First-principles data

At the r2SCAN+rVV10 level, an isolated slab with 8 metal-atom layers built from bulk ferroelectric Pca21 ZrO$_2$ in the (011) orientation (in-plane lattice biaxially strained by -3%, c is the polar axis, negative face decorated with H⁺ and positive face with OH⁻, each at 1 per 36 Å²) (remark: not checked against measurements; it may have no barrier to the lower form; only metastable) shows a mean nearest-neighbor cation–anion distance in cation layer 7 from the polarization's positive face of 2.150 Å and a mean nearest-neighbor cation–anion distance in cation layer 8 from the polarization's positive face of 2.115 Å.

According to r2SCAN+rVV10, CoCp2 adsorbed on amorphous Al2O3 with 7.2 OH per nm² (coverage 0.90 × 10¹⁴ cm⁻², molecular state) (remark: not checked against measurements; one small patch, and a learned potential made the glass; the surface is metastable, as it has a lower form) has an adsorption energy, negative when adsorption is favourable of -0.86 eV.

According to RPBE, Ir_5 on TiN(111) with the next N plane completely substituted by NH groups (most stable structure located, not reacted with the substrate) (remark: the same calculation in r2SCAN+rVV10 missed its lab check; rests on an intact structure that is metastable against reacting with the surface; an idealized termination) has an energy gain per atom on clustering of isolated adatoms (positive if clustering is favorable) of 1.44 eV, an E_(N−1) + E$_1$ − E$_N$ (adsorbed clusters and isolated adatom) of 2.52 eV, an energy per atom above the bulk-metal reference of 2.73 eV, a per-atom atomisation energy of the adsorbed cluster into gas-phase atoms, leaving the clean slab of 3.80 eV and a binding energy relative to separate adsorbed clusters of 3 and 2 atoms (positive if bound) of 3.32 eV.

At the PBEsol on r2SCAN+rVV10 geometries level, the 16-formula-unit anatase TiO$_2$ cell containing 4 Al_Ti and 2 oxygen vacancies (V_O) (lowest-energy configuration found, relaxed to zero stress, space group P$\bar{1}$, parent anatase axes with a ≤ b) (remark: this method missed its lab check; a lower form of the anatase cell exists) shows an optical dielectric constant along the a axis of 5.27, an ion-clamped dielectric constant along b of 5.16 and a clamped-ion dielectric constant in the c direction of 5.22.